cubic In2O3, Al_In, In(S6) site, q = +2, without phonon-carrier scattering, n_def = 1e20 cm⁻³; HSE06 (partly with r2SCAN force constants) + T-matrix and Boltzmann transport (remark: the same calculation in r2SCAN missed its lab check on dopants that give free carriers; the defect's scattering is probably a little low; rough, as an atom is too loosely held to be harmonic); lattice thermal conductivity at 300 K (free paths limited by boundaries to 20 nm) 3.10 W/(m K); lattice thermal conductivity at 300 K (free paths limited by boundaries to 100 nm) 4.31 W/(m K); lattice thermal conductivity at 300 K (free paths limited by boundaries to 1000 nm) 5.86 W/(m K)
PCl3 adsorbed on clean Ge(100)-(2×2), primitive cell, buckled dimers, coverage 0.78 per nm², reacted: split into PCl2 (on Ge) and Cl (on Ge), 1 P-Cl bond opened; r2SCAN+rVV10 (remark: this method missed its lab check; other products may be lower); reactive adsorption energy from the gas (negative if exothermic) -2.40 eV
OH-terminated α-Al2O3(0001) with a bridging-OH coverage of 15.3 per nm², reaction O-H* + HfCl4 → O-HfCl3* + HCl (first ligand exchange), 1.37 nm² surface cell; r2SCAN+rVV10 (remark: not checked against measurements; other bonds change too); reaction energy (from the separated reactants to the separated products) -1.74 eV; reaction energy (from the separated reactants to the adsorbed products, before desorption) -2.46 eV; desorption energy of the gaseous product 0.72 eV
TiN/Al0.67Sc0.33N/TiN stack in short circuit ((0001)-oriented wurtzite film, Ti-terminated (111) electrodes), 8 cation planes thick, ordered alloy with zigzag chains of the rarer cation, rock-salt TiN strained to fit the film, single domain, with 1/3 N added for each outermost cation at its top interface, polarized away from the top interface, at the interface that the polarization points toward; r2SCAN+rVV10 (remark: not checked against measurements; the electrode is strained by up to 5.6%; an interface reacted); areal density of contacts from the film's Sc to the electrode's Ti 25.3 per nm²; shortest length of contacts from the film's Sc to the electrode's Ti 2.77 Å; mean length of contacts from the film's Sc to the electrode's Ti 3.69 Å; areal density of contacts from the film's Al to the electrode's Ti 21.7 per nm²; shortest length of contacts from the film's Al to the electrode's Ti 3.02 Å; mean length of contacts from the film's Al to the electrode's Ti 3.04 Å